Computed values

orthorhombic In2GaBSb4 (Pmm2, orthorhombic)
functional: r2SCAN+SOC
density of states within about 0.4 eV of the Fermi level: 0.069 states/eV per atom

orthorhombic Ba4Zn4SiGePb2 (Imm2, orthorhombic)
functional: AM05
density of states within about 0.4 eV of the Fermi level: 0.413 states/eV per atom

tetragonal Sc2LiGa (I4/mmm, tetragonal)
functional: DFT-PBEsol
density of states within about 0.4 eV of the Fermi level: 0.837 states/eV per atom
highest zone-centre vibration of the computed cell: 369.8 cm⁻¹

monoclinic Ni2AgAl3 (P2/m, monoclinic)
functional: DFT-PBEsol
density of states within about 0.4 eV of the Fermi level: 0.319 states/eV per atom
highest zone-centre vibration of the computed cell: 349.0 cm⁻¹

orthorhombic Ti8ZnCd (Cmmm, orthorhombic)
functional: LDA (VWN)
density of states within about 0.4 eV of the Fermi level: 1.289 states/eV per atom

monoclinic Fe4Ga4SiGe (C2/m, monoclinic)
functional: DFT-PBEsol
remark: not the ground state
density of states within about 0.4 eV of the Fermi level: 0.923 states/eV per atom
spin polarisation near the Fermi level: -46.77 %
shear modulus (Hill average): 65.38 GPa
Young's modulus (Hill average): 166.2 GPa
highest zone-centre vibration of the computed cell: 376.6 cm⁻¹
largest spin moment on one atom: 1.248 μB

trigonal CGe12Si3 (P3m1, trigonal)
functional: DFT-PBEsol
density of states within about 0.4 eV of the Fermi level: 0.085 states/eV per atom

Mo2PdIr5 (Amm2)
functional: DFT-r2SCAN
density of states within about 0.4 eV of the Fermi level: 0.710 states/eV per atom
highest zone-centre vibration of the computed cell: 221.6 cm⁻¹
energy of mixing from MoIr3 and MoPd3 in the P63/mmc structure: 44.30 meV/atom

SnGe2Sb2Te6 (R3m), at 4 GPa
functional: DFT (LDA)
density of states within about 0.4 eV of the Fermi level: 0.285 states/eV per atom

cubic Ta3Sn (Pm-3n, cubic)
functional: r2SCAN+D3(BJ)+SOC
density of states within about 0.4 eV of the Fermi level: 0.962 states/eV per atom

monoclinic Ga4Al2N4SbP (Cm, monoclinic), +1.5% isotropic strain within the (100) plane
functional: DFT (LDA)
density of states within about 0.4 eV of the Fermi level: 0.112 states/eV per atom

tetragonal Ge13C (I-4m2, tetragonal), -1% isotropic strain within the (001) plane
functional: GFN1-xTB (tight binding)
density of states within about 0.4 eV of the Fermi level: 0.101 states/eV per atom
energy relative to the unstrained cell: 1.748 meV/atom
mean in-plane stress, positive in tension: -1.226 GPa

Ti2Nb4Ni5Ru (I4mm)
functional: BEEF-vdW
density of states within about 0.4 eV of the Fermi level: 0.998 states/eV per atom

hexagonal TiAl2 (P63/mmc, hexagonal)
functional: DFT-r2SCAN
remark: doubtful: the average over energy may be far from the value at the Fermi level itself, and can even change the other way
density of states within about 0.4 eV of the Fermi level: 0.436 states/eV per atom

monoclinic Y3ZnCd2In6 (C2/m, monoclinic)
functional: HSEsol+SOC
density of states within about 0.4 eV of the Fermi level: 0.291 states/eV per atom
energy of mixing from YZnIn2 and YCdIn2 in the P4/mmm structure: 2.716 meV/atom

BaCaSn (P-1)
functional: r2SCAN+SOC
density of states within about 0.4 eV of the Fermi level: 0.754 states/eV per atom